{"formula": "Sc2Si", "sg": "Pnma", "xc": "DFT (r2SCAN)", "ΔHf [eV per atom]": -0.66}
{"formula": "FePt2Zn", "sg": "I4/mmm", "xc": "DFT (r2SCAN)", "volume per atom [A^3/atom]": 14.1}
{"formula": "CdMnOF2", "sg": "P-1", "xc": "r2SCAN+U", "calculated band-gap energy [eV]": 0.67}
{"formula": "RhSbSe2S", "sg": "Pnma", "xc": "r2SCAN+rVV10", "volume per atom [A^3/atom]": 21.9}
{"formula": "Hf2Ta3C4N", "sg": "I4/mmm", "xc": "DFT (r2SCAN)", "bulk modulus [GPa]": 304}
{"formula": "InAlN2", "sg": "I-42d", "xc": "hybrid DFT (HSE06)", "calculated minimum direct band gap [eV]": 2.54, "expt.": "Al0.5In0.5N (alloy, wurtzite, P63mc): optical gap 2.56 eV (film, sputtered on sapphire, degenerate n-type 10^20-10^21 cm-3, Burstein-Moss shifted)"}
{"formula": "Li2CuF6", "sg": "P42/mnm", "xc": "DFT (r2SCAN)", "volume per atom [A^3/atom]": 10.2}
{"formula": "V2O5", "sg": "Cmm2", "xc": "DFT (r2SCAN)", "magnetic moment per atom [μB/atom]": 0.00}
{"formula": "Na2Au", "sg": "I4/mcm", "xc": "DFT (r2SCAN)", "calculated density [g/cc]": 5.39, "energy above the convex hull of competing phases [meV atom⁻¹]": -13, "atomisation energy per atom [eV per atom]": 2.14, "density of states at the Fermi level [per eV per atom]": 0.29}
{"formula": "SrMg2Si2", "sg": "I4/mmm", "xc": "DFT (r2SCAN)", "ΔHf [eV per atom]": -0.38}
{"formula": "CsFeCu3As2", "sg": "P21/m", "xc": "r2SCAN+rVV10", "remark": "the magnetic order is undecided", "magnetic moment per atom [μB/atom]": 0.00}
{"formula": "Mo2CH", "sg": "P-3m1", "xc": "DFT (r2SCAN)", "calculated density [g/cc]": 8.79, "energy above the convex hull of competing phases [meV atom⁻¹]": 201, "atomisation energy per atom [eV per atom]": 5.26, "density of states at the Fermi level [per eV per atom]": 0.55}
{"formula": "La3Au3Bi4", "sg": "I-43d", "xc": "DFT (PBE)", "calculated minimum direct band gap [eV]": 0.39}
{"formula": "Ba2BC2N2(CN)", "sg": "R3m", "xc": "DFT (r2SCAN)", "calculated minimum direct band gap [eV]": 3.08}
{"formula": "KNiO2", "sg": "C2/m", "case": "double counting: following, kelvin: 600", "xc": "PBEsol+DMFT at 600 K, paramagnetic", "paramagnetic bandgap Eg calculated with DMFT [eV]": 0.4, "maximum single-axis long-lived local moment of the paramagnetic phase from DMFT [μB]": 1.0, "maximum root-mean-square z component of the instantaneous local moment in DMFT [μB]": 1.37}
{"formula": "LiCa2Sb", "sg": "P63/mmc", "xc": "DFT (PBE)", "volume per atom [A^3/atom]": 31.9}